Computed values

1. Co2B (I4/mcm), Sb substituting for Co, 1 in 16: r2SCAN+rVV10 N(E) within ~0.4 eV of E_F 0.599 states/eV per atom, spin polarization P close to the Fermi level -55.12 %, net spin magnetisation per cell 16.9 μB, highest spin magnetic moment among all atomic sites 1.575 μB
2. tetragonal In2B2PSb3 (P-4m2, no. 115): DFT-PBEsol N(E) within ~0.4 eV of E_F 0.135 states/eV per atom
3. cubic Ni3Ag5Au4In4 (P-43m, no. 215): DFT-r2SCAN N(E) within ~0.4 eV of E_F 0.389 states/eV per atom
4. La3Ru2Zn9 (C2/m): r2SCAN+D3(BJ) N(E) within ~0.4 eV of E_F 0.591 states/eV per atom
5. TaW3SSe7 (Cm), neutral W vacancy (next to 2 S and 4 Se), 24-atom cell: EV93 (remark: doubtful: the average over energy may be far from the value at the Fermi level itself, and can even change the other way) N(E) within ~0.4 eV of E_F 0.399 states/eV per atom
6. hexagonal Hf4ZnInN2 (P-6m2, no. 187), neutral vacancy on the N sublattice (V(N)), supercell of 32 atoms: DFT-HSE06 N(E) within ~0.4 eV of E_F 0.354 states/eV per atom
7. ZrTaC2 (P3m1), Pb substituting for Ta (site 2 of 3), 1 in 9: DFT-r2SCAN N(E) within ~0.4 eV of E_F 0.269 states/eV per atom
8. trigonal La2Pt3PdSn2 (P3m1, no. 156): HSE12 N(E) within ~0.4 eV of E_F 0.450 states/eV per atom
9. tetragonal U4Ir4GaSn (P4/m, no. 83): DFT-HSE06 N(E) within ~0.4 eV of E_F 0.560 states/eV per atom, spin polarization P close to the Fermi level 23.12 %, highest spin magnetic moment among all atomic sites 1.840 μB
10. Cr3Si-type Nb3Si: r2SCAN+D3(BJ)-ATM N(E) within ~0.4 eV of E_F 1.020 states/eV per atom
11. rhombohedral Rh3Zn (R-3m, no. 166), Au-for-Zn substitution (Au(Zn)) (site 2 of 2), 1-in-9 replacement: DFT-PBEsol N(E) within ~0.4 eV of E_F 1.222 states/eV per atom
12. Sr4GaSi3 (Pmm2): DFT-PBEsol (remark: doubtful: the average over energy may be far from the value at the Fermi level itself, and can even change the other way) N(E) within ~0.4 eV of E_F 0.441 states/eV per atom
13. orthorhombic SnSi5C4Ge2 (Pmm2, no. 25), B-for-C substitution (B(C)) (site 1 of 4), 1-in-16 replacement: DFT-HSE06 N(E) within ~0.4 eV of E_F 0.078 states/eV per atom
14. hexagonal TaNi (P63/mmc, no. 194), Ag-for-Ni substitution (Ag(Ni)), 1-in-18 replacement: DFT-r2SCAN N(E) within ~0.4 eV of E_F 1.021 states/eV per atom
15. rhombohedral PdRuF6 (R-3, no. 148), Os-for-Ru substitution (Os(Ru)), 1-in-4 replacement: r2SCAN-L (remark: doubtful: the cells may be in different spin or electronic states, so their differences needn't come from the stated change) N(E) within ~0.4 eV of E_F 0.523 states/eV per atom, spin polarization P close to the Fermi level -29.93 %, net spin magnetisation per cell 4.016 μB
16. cubic TaGe (F-43m, no. 216): WC N(E) within ~0.4 eV of E_F 0.823 states/eV per atom